| crystal | symmetry | system | theory | mean distance from Y to its 10 nearest neighbours [Å] |
|---|---|---|---|---|
| AuNi2YLa | Amm2 | periodic 3/3 multilayer | r2SCAN | 3.019 |